crystal; space group; functional; result
SrCaSn6; P4/mmm; r²SCAN; "interband ε2 (0.5 eV) 189; interband ε2 (0.75 eV) 129; interband ε2 (1 eV) 86; interband ε2 (1.25 eV) 47; interband ε2 (1.5 eV) 38; interband ε2 (2 eV) 18"
KEuBr₃; R3̄, no. 148; HSE; computed least direct gap 3.30 eV
ZnBeI4; I222; r2SCAN shifted to the HSE06 gap+SOC; "refractive index at long wavelengths 2.01; electronic permittivity 4.02; refractive index at 589 nm 2.07; birefringence at long wavelengths 0.089; birefringence at 589 nm 0.100; Abbe number 23"
SrNp₄O₁₂; C2/m, no. 12; r2SCAN+U; "energy above hull 74 meV/atom; density 6.98 g/cm³"
MgNiIrSn; I4̄m2, no. 119; r²SCAN; "reflectance (450 nm) 47 %; reflectance (550 nm) 51 %; reflectance (633 nm) 55 %; reflectance (650 nm) 55 %"
C₁₂H₁₂FeO₆; P2₁/c, no. 14; r2SCAN+rVV10; "electrons per atom (filled shells, O 2p) 4.8; band centre from the valence band top (filled shells, O 2p) -6.04 eV"
Y₆BiAs₃P₂; C2/m, no. 12; r2SCAN+rVV10; "unscreened plasma energy of free electrons 1.89 eV; least unscreened plasma energy over polarisations 1.83 eV; lowest plasmon 16.12 eV; sunlight absorbed by an opaque piece 63 %; daylight through a 10 nm film 41 %; width of hyperbolic range 0.00 eV"
Rh₄Ir₄Pt₅; I4/m, no. 87; r²SCAN; states at the Fermi level 1.24 per eV per atom
AgMg₅Se₆; C2/m, no. 12; r²SCAN; resistivity times mean free path along worst axis 70.6 ×10⁻¹⁶ Ω m²
C₂₁H₁₄ClFO₂; P1̄, no. 2; HSE; "computed least direct gap 3.17 eV; computed band gap with spin-orbit coupling 3.17 eV"
Y2HfAlN; P4/mmm; r²SCAN; energy of formation -0.9 eV per atom
Fe₂NiRuP₂; Pmc2₁, no. 26; r²SCAN; "electrons per atom (filled shells, P 3p) 3.7; band centre from the Fermi level (filled shells, P 3p) -5.99 eV"